[r²SCAN] BaAu4Sn [C2/m], 119Sn Mössbauer spectrum: isomer shift against CaSnO3 or SnO2 (Sn) = 2.14 mm/s, quadrupole splitting (Sn) = -0.50 mm/s, field gradient Vzz (Sn) = 5.80 ×10²¹ V/m², field gradient's asymmetry (Sn) = 0.51
[r²SCAN] Sr3Pt8Bi [R3m, #160]: colour CIELAB (L*) = 77, colour CIELAB (a*) = 1, colour CIELAB (b*) = -1, colour CIELAB (C*) = 1
[r²SCAN] RbLi2PbF5 [P4/mmm, #123]: electrons per atom (filled shells, F 2p) = 5.7, band centre from the valence band top (filled shells, F 2p) = -2.41 eV
[r²SCAN] Hf4SiC2S [P-6m2, #187]: resistivity times mean free path along worst axis = 36.6 ×10⁻¹⁶ Ω m²
[r²SCAN] HfZr2NiPd3As4 [Pm, #6]: elastic constant (C44) = 59.4 GPa, elastic constant (C55) = 51.3 GPa, elastic constant (C66) = 75.5 GPa, elastic constant (C15) = -0.2 GPa, elastic constant (C25) = -1.8 GPa, elastic constant (C35) = -7.4 GPa
[r²SCAN] TlHgGaF6 [P312, #149]: field gradient Vzz (Tl) = -3.02 ×10²¹ V/m², field gradient's asymmetry (Tl) = 0.00, field gradient Vzz (Ga) = 0.59 ×10²¹ V/m², field gradient's asymmetry (Ga) = 0.00, quadrupole coupling size (Ga) = 2.43 MHz, highest NQR line (Ga) = 1.22 MHz
[r²SCAN] SrCaAgAu [F-43m]: nearest neighbours (Ca–Ag) = 3.24 Å, nearest neighbours (Ca–Au) = 3.24 Å, nearest neighbours (Sr–Ag) = 3.24 Å
[r²SCAN] Zr3Bi [P21/m, #11]: resistivity times mean free path along worst axis = 36.4 ×10⁻¹⁶ Ω m²
[r²SCAN] BaCa6Mg6 [Immm]: mean Bader charge (Ba) = 0.92 e, mean Bader charge (Ca) = 1.10 e, mean Bader charge (Mg) = -1.24 e
[r²SCAN] ScO (scandium monoxide) [P63/m, #176]: daylight through a 10 nm film = 56 %, width of hyperbolic range = 0.55 eV, mean interband ε2 from 800 to 2500 nm = 6.6
[HSE06] Li4RuTcO6 [C2, #5]: theoretical least direct gap = 2.15 eV
[r²SCAN] UTaB4 [P6/mmm]: volume = 10.1 Å³/atom
[r2SCAN+U] MnGeTeO6 [P-31c, #163]: hole mass (in the ab plane) = 15 m_e, hole mass (along c) = 37 m_e
[r²SCAN] Ti2FeRh [P4/mmm, #123]: interband ε2 (3 eV) = 21, interband ε2 (5 eV) = 11
[r²SCAN] La3In3AlGe2 [P-62m, #189]: nearest neighbours (In–Al) = 2.93 Å, nearest neighbours (In–Ge) = 2.96 Å, nearest neighbours (La–Al) = 3.10 Å
[r²SCAN] Sn3(PO4)2 [C2/c]: electron mass (normal to the bc plane) = 0.63 m_e, electron mass (along c) = 0.82 m_e, electron mass (along b) = 0.89 m_e
[r²SCAN] ScRu4ZnGa2 [P4/mmm, #123]: quadrupole coupling size (Ru) = 34.6 MHz, highest NQR line (Ru) = 10.0 MHz, field gradient Vzz (Zn) = 1.57 ×10²¹ V/m², field gradient's asymmetry (Zn) = 0.00, quadrupole coupling size (Zn) = 4.63 MHz, highest NQR line (Zn) = 1.39 MHz
[r2SCAN+rVV10] FrCoAmS3 [Cmcm, #63]: volume = 27.3 Å³/atom
[r²SCAN] SrCu3S3 [P63/m, #176]: reflectance (450 nm) = 16 %, reflectance (550 nm) = 11 %, reflectance (633 nm) = 10 %, reflectance (650 nm) = 10 %
[r²SCAN] ordered Mg0.5Zn0.5S [R3m, #160]: mean Bader basin volume (Mg) = 6.2 Å³, mean Bader basin volume (Zn) = 13.6 Å³, mean Bader basin volume (S) = 32.3 Å³
[r2SCAN+rVV10] Eu(NO3)3 [P21/c, #14]: nearest neighbours (N–O) = 1.23 Å, nearest neighbours (Eu–O) = 2.38 Å
[r2SCAN+SOC] GeTe2F12 [Pnnm, #58]: valence spin splitting = 0.00 meV, valence spin splitting coefficient α = 0.00 eV Å, conduction spin splitting = 0.00 meV, conduction spin splitting coefficient α = 0.00 eV Å
[r2SCAN+rVV10] BaAg2GeTeS3 [P1]: hole mass (at 17° from the normal to the ab plane) = 0.32 m_e, hole mass (at 14° from b) = 0.47 m_e, hole mass (at 13° from [10−1]) = 0.97 m_e
[r²SCAN] LiCu3ZrS4 [P-43m, #215]: energy above hull = 66 meV/atom, cohesive energy = 4.36 eV/atom, density = 3.96 g/cm³